First-principles data

SrSc2PbO6 [P4/mmm], under 2 GPa pressure
functional: DFT-PBE
N(E) within ~0.2 eV of E_F: 0.975 states/eV per atom

MgCdSe2 [P3m1]
functional: PET-OMat-S (machine-learned potential)
E_form: -0.94 eV per atom